First-principles data

HSE06 gives Cs2Rb4Zn2O5 (C2/m) a calculated band gap of 3.0 eV.
HSE06 predicts that (N2H5)(N5) (P2_1/c) has a calculated least direct gap of 6.79 eV and a calculated band gap with spin-orbit coupling of 6.74 eV.
r2SCAN shifted to the HSE06 gap predicts that Sr3In2N4 (C2/c) has a refractive index at long wavelengths of 2.47, an electronic permittivity of 6.12, a refractive index at 589 nm of 2.78, a birefringence at long wavelengths of 0.085, a birefringence at 589 nm of 0.158 and an onset of direct absorption at 1 per μm of 1.84 eV.
r2SCAN+rVV10 predicts that Rb3CePa2Te6 (C2/m) has an energy of formation of -1.3 eV/atom.
r2SCAN gives PdAuO2 (C2/m) an absorption of a small sphere in water (400 to 700 nm) of 15 μm²/μm³ and an absorption of a small sphere in water (700 to 1350 nm) of 5.6 μm²/μm³.
r2SCAN+rVV10 predicts that CsRb2TlBi2 (Ibam) has an electrons per atom (filled shells, Cs 5p) of 6.0, a band centre from the valence band top (filled shells, Cs 5p) of -9.90 eV, an electrons per atom (filled shells, Rb 4p) of 6.0, a band centre from the valence band top (filled shells, Rb 4p) of -12.22 eV, an electrons per atom (filled shells, Tl 6s) of 1.4 and a band centre from the valence band top (filled shells, Tl 6s) of -5.92 eV.
r2SCAN predicts that Sc6RuAs2 (P-62m) has an energy of formation of -0.9 eV/atom.
HSE06 gives Sc2SnSe4 (Cmcm) a calculated least direct gap of 1.60 eV, a calculated band gap with spin-orbit coupling of 1.09 eV and a calculated least direct gap with spin-orbit coupling of 1.57 eV.